According to HSE06 hybrid DFT, Ni on C's site in C (Fd-3m) (charge 0, spin 1, about C3v symmetry, nucleus: Ni with 4 C at 1.76 to 1.77 Å, part of the defect and with the most spin) (remark: not checked against measurements) has a quadrupole coupling eQVzz/h of ⁶¹Ni of 81.1 MHz and a field-gradient asymmetry η of 0.00.
At the DD-PBE0 on HSE06 geometries level, a nickel-for-titanium substitution in anatase TiO<sub>2</sub> (I4<sub>1</sub>/amd) (charge -2, spin 1, about D2d symmetry, nucleus: Ni with 6 O at 2.01 to 2.09 Å, part of the defect and with the most spin) (remark: not checked against measurements) shows a quadrupole coupling eQVzz/h of ⁶¹Ni of 4.16 MHz.